ordered LaCo2Sb1.5As0.5 [Amm2] by r²SCAN → mean distance from Sb to its 4 nearest neighbours 2.503 Å
ordered In1.5Ga0.5NSb [Cm] by r²SCAN → mean distance from Sb to its 4 nearest neighbours 2.759 Å
ordered In0.5Ga0.5Sb [Cm] by r²SCAN → mean distance from Sb to its 4 nearest neighbours 2.750 Å
ordered Sb1.5As2.5Ga0.5Al0.5 [Cm] by PBEsol → mean distance from Sb to its 4 nearest neighbours 2.762 Å